Simulation summary

gas-phase addition pathway from MoOF₄ + SiH₄ to MoH(SiH₃O)F₄ by transition-state theory with Eckart tunneling on ωB97M-V//ωB97X-D3(BJ) (remark: not checked against measurements; may be far slower at low pressure) => log₁₀[k_∞(100 °C)/(cm³ molec⁻¹ s⁻¹)] -32.7, log₁₀[k_∞(200 °C)/(cm³ molec⁻¹ s⁻¹)] -28.5, log₁₀[k_∞(300 °C)/(cm³ molec⁻¹ s⁻¹)] -25.7, log₁₀[k_∞(400 °C)/(cm³ molec⁻¹ s⁻¹)] -23.7
gas-phase ligand exchange Ru(Me-amd)2(CO)2 + SiH2Cl2 → Ru(Me-amd)Cl(CO)2 + SiH2ClN(C(CH3)(NCH3))(CH3), Me-amd: N,N'-dimethylacetamidinate by transition-state theory with Eckart tunneling on PW6B95-D3(BJ)//ωB97X-D3(BJ) (remark: not checked against measurements; overstated, as the saddle lies below the reactants) => log₁₀[k_∞(100 °C)/(cm³ molec⁻¹ s⁻¹)] -18.6, log₁₀[k_∞(200 °C)/(cm³ molec⁻¹ s⁻¹)] -18.2, log₁₀[k_∞(300 °C)/(cm³ molec⁻¹ s⁻¹)] -17.8, log₁₀[k_∞(400 °C)/(cm³ molec⁻¹ s⁻¹)] -17.6